| Formula | Space group | System | Method | V/N [Å³/atom] |
|---|---|---|---|---|
| Li2CdGeSe2Te2 | Fmm2 | +1% biaxial strain in the (010) plane | GGA-PBEsol | 27 |
| Ge4 S1 Se2 Te1 | Cmmm, #65 | - | B3LYP | 24 |
| Ba3 Na3 P2 Sb1 | P-62m, #189 | - | PET-OMat-S (machine-learned potential) | 31 |
| BaScAl intermetallic | I4/mmm, #139 | - | HSE | 33 |